Formula  Space group  System  Theory  Remark  ²⁹Si a_iso [MHz]  ²⁹Si anisotropic hyperfine parameter b (with A∥ = a + 2b) [MHz]
diamond cubic Si  Fd-3m  Zn on Si's site next to interstitial Cu, charge 0, spin 1/2, about Cs symmetry, nucleus: Si with 4 Si at 2.36 to 2.37 Å, 3.82 Å from the atom with the most spin, mean of 2 alike  PBEsol on HSE06 geometries  the isotropic part lacks core polarization  -9.80  -3.42
β-silicon nitride  -  O-vacancy pair (O(i)–V(Si)), charge -3, spin 1/2, about Cs symmetry, nucleus: Si with 4 N at 1.62 to 1.79 Å, 4.82 Å from the atom with the most spin  r2SCAN on HSE06 geometries  the isotropic part lacks core polarization  -3.19  -0.46